{"compound": "CoTi3Se6", "space_group": "R-3", "method": "r²SCAN, for the best-conducting or the mean polarisation", "remark": "above a zero of ε1 at 0.54 eV that is too damped to count", "energy of the lowest plasmon for the best-conducting or the mean polarisation [eV]": 20.01}
{"compound": "Nd2RhAg", "space_group": "P21/m", "system": "wavelength: 300, thickness: 10", "method": "r²SCAN, for the best-conducting or the mean polarisation", "remark": "above a zero of ε1 at 1.68 eV that is too damped to count", "energy of the lowest plasmon for the best-conducting or the mean polarisation [eV]": 11.64}
{"compound": "Sr3Pt2Sn2", "space_group": "Pbcm", "method": "r²SCAN, for the best-conducting or the mean polarisation", "remark": "above a zero of ε1 at 3.07 eV that is too damped to count", "energy of the lowest plasmon for the best-conducting or the mean polarisation [eV]": 11.49}
{"compound": "LaNiCuSn2", "space_group": "P4/nmm", "method": "r²SCAN, for the best-conducting or the mean polarisation", "remark": "above a zero of ε1 at 1.52 eV that is too damped to count", "energy of the lowest plasmon for the best-conducting or the mean polarisation [eV]": 13.68}
{"compound": "Sc6CoSb2", "space_group": "P-62m", "method": "r²SCAN+rVV10, for the best-conducting or the mean polarisation", "remark": "above a zero of ε1 at 0.46 eV that is too damped to count", "energy of the lowest plasmon for the best-conducting or the mean polarisation [eV]": 14.88}
{"compound": "Zr23S32", "space_group": "P1", "method": "r²SCAN, for the best-conducting or the mean polarisation", "remark": "above a zero of ε1 at 0.85 eV that is too damped to count", "energy of the lowest plasmon for the best-conducting or the mean polarisation [eV]": 20.03}
{"compound": "Ti2AlC MAX phase", "space_group": "P63/mmc", "method": "r²SCAN, for the best-conducting or the mean polarisation", "remark": "above a zero of ε1 at 1.64 eV that is too damped to count", "energy of the lowest plasmon for the best-conducting or the mean polarisation [eV]": 16.79}
{"compound": "Tb2MgGe2", "space_group": "P4/mbm", "method": "r²SCAN, for the best-conducting or the mean polarisation", "remark": "above a zero of ε1 at 0.72 eV that is too damped to count", "energy of the lowest plasmon for the best-conducting or the mean polarisation [eV]": 14.77}
{"compound": "ZrMoSi", "space_group": "Pnma", "method": "r²SCAN, for the best-conducting or the mean polarisation", "remark": "above a zero of ε1 at 1.19 eV that is too damped to count", "energy of the lowest plasmon for the best-conducting or the mean polarisation [eV]": 19.77}
{"compound": "SrZnBi2", "space_group": "I4/mmm", "method": "r²SCAN+rVV10, for the best-conducting or the mean polarisation", "remark": "above a zero of ε1 at 1.58 eV that is too damped to count", "energy of the lowest plasmon for the best-conducting or the mean polarisation [eV]": 12.63}
{"compound": "protactinium monocarbide (PaC)", "space_group": "Fm-3m", "system": "wavelength: 555, thickness: 200", "method": "PBEsol, for the best-conducting or the mean polarisation", "remark": "above a zero of ε1 at 1.87 eV that is too damped to count", "energy of the lowest plasmon for the best-conducting or the mean polarisation [eV]": 5.31}
{"compound": "MnFeGa2", "space_group": "P4/mmm", "method": "r²SCAN+rVV10, for the best-conducting or the mean polarisation", "remark": "above a zero of ε1 at 0.74 eV that is too damped to count", "energy of the lowest plasmon for the best-conducting or the mean polarisation [eV]": 16.33}
{"compound": "α-tantalum", "method": "r²SCAN, for the best-conducting or the mean polarisation", "remark": "above a zero of ε1 at 2.14 eV that is too damped to count", "energy of the lowest plasmon for the best-conducting or the mean polarisation [eV]": 21.81}
{"compound": "Ni8Pd3As4", "space_group": "Fm-3m", "method": "r²SCAN, for the best-conducting or the mean polarisation", "remark": "above a zero of ε1 at 2.70 eV that is too damped to count", "energy of the lowest plasmon for the best-conducting or the mean polarisation [eV]": 19.80}
{"compound": "Ta6Nb5Rh", "space_group": "Immm", "method": "r²SCAN, for the best-conducting or the mean polarisation", "remark": "above a zero of ε1 at 3.90 eV that is too damped to count", "energy of the lowest plasmon for the best-conducting or the mean polarisation [eV]": 14.17}
{"compound": "Ta2S", "space_group": "C2/m", "method": "r²SCAN, for the best-conducting or the mean polarisation", "remark": "above a zero of ε1 at 2.76 eV that is too damped to count", "energy of the lowest plasmon for the best-conducting or the mean polarisation [eV]": 22.40}